Calculated properties

compound, system, functional, "d(C_ads–Ru_surf), shortest [Å]", maximum C–C bond distance in the adsorbate [Å]
tailed-C7 adsorbed on Ru(0001), tailed-C7: a ring of six bare carbon atoms with a seventh on it, rev-vdW-DF2, 1.96, 1.52